{"formula": "Ti solute at the Σ13 (431)/[-111] symmetrical tilt grain boundary of fcc Cu", "case": "1 solute atom per 0.98 nm²", "xc": "DFT-r2SCAN", "remark": "not checked against measurements", "surface segregation energy from a substitutional site in bulk Cu, solute at its most stable site on either fracture surface (negative if bound) [eV]": -0.36}